Computed values

When tetragonal YC2 in I4/mmm is calculated with DFT (r2SCAN), the shear modulus is 47 GPa and the Young's modulus E is 125 GPa.